First-principles data

Ti3HfSi4 (space group Pmmm); PET-MAD-S 1.6 (machine-learned potential); volume: 15.2 Å³/atom
Cd2CaS3 (space group C2/m); HSE12; speed of sound (shear waves, polycrystal): 2.706 km/s; ΘD (elastic): 325.3 K
Zr4O2SbS (space group P-6m2); r²SCAN; density of electronic states g(E) within roughly 0.2 eV on either side of the Fermi level: 0.487 states/eV per atom
Nb4AgAlC2 (space group P-6m2); PET-OMat-S (machine-learned potential); ΔHf: -0.39 eV/atom
AgAlSTe (space group I212121); HSE06; theoretical bandgap: 1.94 eV
MoWSi3C5 (space group R3m); HSE06 (remark: doubtful: it includes the strain energy of another functional's geometry); ΔHf: 0.24 eV/atom
ZnGe2O5 (space group C2/c); GW (G0W0 from r2SCAN); theoretical bandgap: 4.37 eV
Ni4LaCaAs4 (space group P4/mmm); r²SCAN; ΔHf: -0.81 eV/atom